## Y6InAlN8 [C2/m], neutral vacancy on the yttrium sublattice (site 3 of 3), 32-atom cell, μ_i = μ_i(pure element)
GGA-PBEsol results
ΔE_f: 8.6 eV

## RbBiTe2 [P63/mmc], neutral Bi vacancy, 32-atom cell, from the pure elements
GGA-PBEsol results
remark: doubtful
ΔE_f: 3.9 eV

## Na2NiO2 [Immm], neutral sodium-on-nickel antisite defect, 35-atom cell, μ_i = μ_i(pure element)
r²SCAN results
ΔE_f: 0.8 eV

## Pt3PdSi2 [C222], neutral vacancy on the platinum sublattice (site 2 of 3), 24-atom cell, μ_i = μ_i(pure element)
PET-OMAD-S (machine-learned potential) results
remark: doubtful
ΔE_f: 1.6 eV

## NbMoS2Se2 [P3m1], neutral vacancy on the niobium sublattice, 24-atom cell, μ_i = μ_i(pure element)
PET-OMat-S (machine-learned potential) results
remark: doubtful: it includes the strain energy of another functional's geometry
ΔE_f: 4.4 eV

## Zr3Ti2N5 [R-3m], neutral interstitial nitrogen, 40-atom cell, μ_i = μ_i(pure element)
WC results
remark: doubtful: it includes the strain energy of another functional's geometry
ΔE_f: 2.8 eV

## CuTe2 [Pa-3], neutral Te vacancy, 24-atom cell, Te-rich
PET-MAD-S 1.6 (machine-learned potential) results
ΔE_f: 0.8 eV

## K2TaNbO6 [Fm-3m], neutral O vacancy, 30-atom cell, from the pure elements
GGA-PBE results
remark: doubtful: it includes the strain energy of another functional's geometry
ΔE_f: 5.7 eV

## Pt5ZnP [P4/mmm], neutral interstitial platinum, 28-atom cell, μ_i = μ_i(pure element)
PET-MAD-S 1.6 (machine-learned potential) results
ΔE_f: 3.6 eV

## PtPBr [P3m1], neutral vacancy on the phosphorus sublattice, 27-atom cell, μ_i = μ_i(pure element)
r2SCAN+D3(BJ) results
ΔE_f: 2.4 eV

## alpha-cristobalite SiO2 [P41212], neutral O vacancy, 24-atom cell, O-rich
PW91 results
remark: doubtful: it includes the strain energy of another functional's geometry
ΔE_f: 4.8 eV

## Si5GeN8 [Pm], neutral germanium-on-silicon antisite defect (site 2 of 5), 42-atom cell, μ_i = μ_i(pure element)
SevenNet-0 (machine-learned potential) results
ΔE_f: 2.5 eV